First-principles data

Bi3SbAs4Se4 in Cm
functional: HSE06+D3(BJ)
remark: doubtful: it includes the strain energy of another functional's geometry
energy of mixing from BiAsSe and SbAsSe in the C2/m structure: 2.144 meV/atom